Calculated properties

r2SCAN meta-GGA gives orthorhombic BaSrAuGeSi2 [Fmmm] a N_5d(EF) of Ba in states/(eV·Ba atom) of 0.15, a N_4d(EF) of Sr in states/(eV·Sr atom) of 0.16, a N_5d(EF) of Au in states/(eV·Au atom) of 0.024, a N_4s(EF) of Ge in states/(eV·Ge atom) of 0.002, a N_4p(EF) of Ge in states/(eV·Ge atom) of 0.10 and a N_3p(EF) of Si in states/(eV·Si atom) of 0.13.
r2SCAN meta-GGA predicts that orthorhombic Fe2CoAl [Pmmm] has an elastic stiffness constant C44 of 19.3 GPa, an elastic stiffness constant C55 of 131 GPa and an elastic stiffness constant C66 of 158 GPa.
r2SCAN meta-GGA gives orthorhombic Nb3RhC [Cmcm] a mean atomic volume of 14.9 Å3/atom.
r2SCAN+rVV10 predicts that rhombohedral VHTe2 [R3m] has a calculated minimum direct band gap of 1.29 eV and a calculated SOC-corrected band gap of 0.84 eV.
r2SCAN meta-GGA predicts that TlPrMo2O8 [P4/nnc] (remark: 4f levels left out) has a calculated Eg of 3.82 eV.
r2SCAN+rVV10 shifted to the HSE06 gap gives tetragonal Cs2PaI5F [I4mm] a long-wavelength limit of the optical refractive index n∞ of 1.79, an electronic part of the relative permittivity (εel) of 3.21, a real refractive index (589 nm) of 1.83, an optical anisotropy Δn in the long-wavelength limit of 0.031, a birefringence Δn at 589 nm of 0.033 and a V-number of 30.
r2SCAN meta-GGA predicts that orthorhombic LaPtIn4 [Cmcm] has a lanthanum 5d occupation number per atom of 2.2, a lanthanum 5d band centre (filled states only, Fermi level at zero) of -2.42 eV, a lanthanum 4f occupation number per atom of 0.2, a lanthanum 4f band centre (filled states only, Fermi level at zero) of -1.38 eV, a platinum 5d occupation number per atom of 9.0 and a platinum 5d band centre (filled states only, Fermi level at zero) of -3.66 eV.
r2SCAN meta-GGA predicts that orthorhombic Co5Si [Cmmm] has a magnetic moment of 1.37 μB per atom.
r2SCAN meta-GGA gives trigonal lithium hexafluorohafnate (Li2HfF6) [P-31m] an elastic shear modulus of 42.7 GPa, an E-modulus of 106 GPa, a Poisson coefficient of 0.24, a ρ of 5.21 g/cm3, a B of 66.4 GPa and a universal anisotropy factor AU of 0.37.
r2SCAN meta-GGA gives tetragonal Sc2HfRh3 [P4/mmm] an absorption cross section per unit volume of a small sphere in water from 400 to 700 nm of 20 μm²/μm³ and an absorption cross section per unit volume of a small sphere in water from 700 to 1350 nm of 7.7 μm²/μm³.
r2SCAN+rVV10 gives the 119Sn Mössbauer spectrum of orthorhombic YAgSnTe3 [Cmcm] a Sn IS vs. CaSnO3 or SnO2 of 3.75 mm/s, a Sn quadrupole splitting of 0.38 mm/s, a zz component of the Sn electric-field-gradient tensor in its principal axis system of -4.55 ×10²¹ V/m² and a η of the EFG at Sn of 0.04.
r2SCAN+rVV10 gives Rb2GeBr5Cl [I4mm] a calculated Eg of 0.99 eV.
r2SCAN+U predicts that monoclinic Ac2NiMnO6 [C2/m] has a modulus of the manganese nuclear quadrupole coupling e²Qq/h of 0.673 MHz, a position of the highest-frequency peak in the manganese NQR spectrum of 0.193 MHz, a zz component of the Ac electric-field-gradient tensor in its principal axis system of -3.57 ×10²¹ V/m² and a η of the EFG at Ac of 1.
r2SCAN shifted to the HSE06 gap predicts that orthorhombic bismuth indate (BiInO3) [Pnma] has a refractive index at 589 nm for light polarized along a of 2.39, a refractive index nb at 589 nm of 2.41 and a refractive index for 589 nm light polarised parallel to the c-axis of 2.43.
r2SCAN+rVV10 predicts that the 155Gd Mössbauer spectrum of Gd2H2IBr3 [P3m1] has a ⟨δ⟩ relative to the SmPd3 source of 0.62 mm/s.
r2SCAN meta-GGA predicts that trigonal Ni2IrZn3 [P-3m1] has an elastic shear modulus of 70.9 GPa, an E-modulus of 189 GPa, a Poisson coefficient of 0.33, a ρ of 11.4 g/cm3, a B of 189 GPa and a universal anisotropy factor AU of 1.9.